Computed values

MgSeO$_{3}$(0001) surface in R-3 by r2SCAN+rVV10 -> E$_{vac}$ − E$_{VBM}$ (semilocal DFT) 5.85 eV, semi-local DFT electron affinity (EA) 1.52 eV
CuBe$_{2}$GaSe$_{4}$(110) surface in I-42m by r2SCAN+rVV10 -> E$_{vac}$ − E$_{VBM}$ (semilocal DFT) 5.40 eV, semi-local DFT electron affinity (EA) 3.43 eV
TlSbO$_{2}$(010) surface in C2/c by r2SCAN+rVV10 -> E$_{vac}$ − E$_{VBM}$ (semilocal DFT) 4.64 eV, semi-local DFT electron affinity (EA) 3.30 eV
ZnNiF$_{6}$(001) surface in P2$_{1}$/c, against: water by r2SCAN+rVV10 -> E$_{vac}$ − E$_{VBM}$ (semilocal DFT) 10.14 eV, semi-local DFT electron affinity (EA) 8.33 eV
CuAlS$_{2}$(010) surface in Pmc2$_{1}$, against: water by r2SCAN+rVV10 -> E$_{vac}$ − E$_{VBM}$ (semilocal DFT) 5.15 eV, semi-local DFT electron affinity (EA) 2.87 eV